Computed values

According to r²SCAN+rVV10, In₅As₃S₃ (space group Pmm2) (T/K = 300) has a 50% thermal conductivity accumulation frequency of 31 cm⁻¹ and a 90% thermal conductivity accumulation frequency of 73 cm⁻¹.